When Ca2ZnAl (Fm-3m) is calculated with DFT (r2SCAN), the intraband plasma frequency is 5.57 eV, the vF,rms is 7.96 ×10⁵ m/s and the ρλ is 13.2 ×10⁻¹⁶ Ω m².